Computed values

1. Hg2GeSe4 in I-4: r²SCAN and r²SCAN+rVV10 (remark: signs depend on the cell's orientation) ionic contribution to the electro-optic coefficient r63 -5.80 pm/V, ionic contribution to the electro-optic coefficient r41 -1.44 pm/V, ionic contribution to the electro-optic coefficient r51 0.15 pm/V, ionic contribution to the electro-optic coefficient r13 -0.75 pm/V
2. SrSi7N10 in Pc: DFT (r2SCAN) Kurtz–Perry effective second-harmonic generation coefficient d_KP 0.77 pm/V, maximum SHG coefficient d for parallel pump and harmonic polarizations 1.64 pm/V, Miller coefficient 0.030 pm/V